Within WC, γ′-trinickel aluminide (space group Pm-3m) is found to have a calculated energy gap of 0.0 eV. Experiment gives it a band gap of 0 eV (Cu3Au type, a metal, no gap). Within GW (G₀W₀@HSE06), Cs₂NaInH₆ (space group Fm-3m) is found to have a calculated energy gap of 3.4 eV. Within HSE, sodium thioarsenate (Na₃AsS₄) (space group I-43m) is found to have a calculated energy gap of 2.8 eV. chalcopyrite AgInSe2 (space group I-42d) (-4.5% uniaxial strain along [110], other dimensions held) was studied in HSE03, where its calculated energy gap equals 0.9 eV. Experiment gives unstrained AgInSe2 (chalcopyrite, I-42d) a band gap of 1.2 eV (direct).